Computed values

Formula, Space group, System, Functional, Remark, Electron affinity [eV]
Rb2AgBiCl6, I4/m, "(100) surface, 7.3 Å film", LDA, -, 3.7
Rb2NaMnO4 (010) surface, #11, 11.9 Å thick film, r²SCAN+rVV10, -, 2.2
AuInTe2, P21, "(100) surface, 20.5 Å film", PBEsol, -, 4.7
Hf2PtNiSi2, R3m, "(11-20) surface, 8.3 Å film", r²SCAN+rVV10, -, 4.0
CuI, -, "neutral I on the Cu site (I_Cu) in a sheet, 36 atoms per supercell", HSE06, doubtful: a label or description may not fit the structure that was computed, 5.5
Fr2SnI4, -, "slab cut parallel to the (100) plane, thickness t ≈ 9 Å (ordered-cell indices), Br substitution at the outermost I sites", HISS, -, 3.1
TlCO2H, -, "slab cut parallel to the (001) plane, ~9 Å thick", HISS, -, 2.9
CsI4 (001) surface, #14, 20.4 Å thick film, PBEsol, -, 3.7
In2TeS4 (100) surface, #87, 14.5 Å thick film, r²SCAN, -, 4.5
InAlAsSb (110) surface, #31, 11.2 Å thick film, r²SCAN, -, 3.8
MgCd3STe3 (11-20) surface, #156, 6.7 Å thick film, mBEEF, -, 3.6
Mg3WO6 (010) surface, #14, 10.6 Å thick film, PBEsol, -, 3.1
Ba2MgF6 (100) surface, #139, 6.0 Å thick film, HSE12s+SOC, -, 1.4
CaSnO3, -, "slab cut parallel to the (110) plane, thickness t ≈ 12 Å (ordered-cell indices), Sr substitution at the outermost Ca sites", PBEsol+D3(BJ), "doubtful: the cells may differ in a second way, such as a distortion that only some of them made, so their differences needn't come from the stated change", 3.1
HgZnSe2, -, "slab cut parallel to the (100) plane, ~11 Å thick ({10-10} of the parent hexagonal lattice)", PBEsol, -, 4.6
CdSnAsSb (010) surface, #9, 13.4 Å thick film, PBEsol, -, 4.4
Pb3Sn2SeTe4 (100) surface, #139, 8.9 Å thick film, r²SCAN, -, 3.9
Ca3W2N6, -, "(101) film, about 8 Å thick (on the ordered crystal's own axes), with As for the outermost N", HSE06, -, 4.1
Al4P2AsSb (11-20) surface, #156, 8.0 Å thick film, BEEF-vdW, -, 4.0
TiGeO4 (001) surface, #14, 4.9 Å thick film, PBEsol, -, 4.7
Sc2Te3 (010) surface, #12, 18.2 Å thick film, r²SCAN+SOC, -, 4.5
InSbO3, #148, "isolated sheet, thickness 1 layer", HSEsol, -, 1.9
Ba2GaSnAs (010) surface, #11, 6.9 Å thick film, r²SCAN, -, 3.4
MgCdO2 (100) surface, #59, 9.4 Å thick film, HSE06, -, 3.7